formula, case, method, remark, result
CH3CHC(O)CHC* + O* → CH3CC(O)CHC* + OH* on Ru(0001), -, optB88-vdW//rev-vdW-DF2, not checked against measurements, energy of reaction with all species adsorbed separately 0.99 eV
hydrogen-terminated silicon (111) with one Si-H bond per top-layer atom, "etch step (*Si)GeCl3 → *SiCl + GeCl2(g) (GeCl2 leaving), simulation cell of 1.15 nm²", HSE06-D3(BJ)//r2SCAN+rVV10 with a ωB97M-V cluster correction, r2SCAN+rVV10 missed its lab check on desorption, net energy change of the reaction ending in isolated products 0.70 eV; desorption energy E_des of the volatile product 0.42 eV
CH3N(CH2)CHC(CH2)O* + O* → CH2N(CH2)CHC(CH2)O* + OH* on Cu(111), -, rev-vdW-DF2, not checked against measurements, energy of reaction with all species adsorbed separately 0.01 eV
clean molybdenum (110) surface, "reaction [C6H5N]H* + SiH3(NiPr2) → [C6H5N]SiH3* + HNiPr2 (SiH3(NiPr2) = (diisopropylamino)silane) at a full inhibitor layer of aniline (bound by aniline → C6H6N* + ½ H2; 2.6 per nm²), A = 1.54 nm² per cell", optB88-vdW//r2SCAN+rVV10, not checked against measurements, ΔE_r for forming the adsorbed products from the non-interacting reactants -0.63 eV; overall energy change of reaction from isolated reactants to isolated products 0.11 eV
amorphous SiO2 with 4.1 OH per nm², "reaction [C4H11O2Si]* + Mo(CO)6 → [C4H11O2Si]Mo(CO)5* + CO at a full inhibitor layer of butyltrihydroxysilane (bound by Si(nBu)(OH)3 + H* → SiC4H11O2* + H2O; 2.8 per nm²), 1.45 nm² cell", optB88-vdW//r2SCAN+rVV10, not checked against measurements; one patch of a glass that a learned potential made; the slab has a lower form, ΔE_r for forming the adsorbed products from the non-interacting reactants 0.10 eV
CH2CO(ads) → CHCO(ads) + H(ads) on the Ir(111) surface, -, rev-vdW-DF2, not checked against measurements, energy of reaction with all species adsorbed separately -0.23 eV